First-principles data

At the transition-state theory on r²SCAN+rVV10 with PBEsol's prefactor level, isolated Ni(ads) at step B (triangular microfacet) of Zr(0001) (remark: this method missed its lab check on barriers; the adatom is metastable, as it's lower once it enters or rearranges the surface; the slab's magnetism may be an artefact) shows a rate per path of descending the step by a hop (25 °C) of 5.8e-11 s⁻¹, a rate per path of descending the step by a hop (100 °C) of 2.1e-06 s⁻¹, a rate per path of descending the step by a hop (250 °C) of 0.35 s⁻¹ and a rate per path of descending the step by a hop (400 °C) of 270 s⁻¹.